Sr4AuAg3 (Pmm2) | PBEsol (remark: doubtful: it relaxed to a cell whose proportions differ from the given one's by over 8%; without LO-TO splitting) | highest zone-center phonon frequency 128 cm-1
Ge3SeTe2 (P3m1, No. 156) | PBEsol (remark: without LO-TO splitting) | highest zone-center phonon frequency 182 cm-1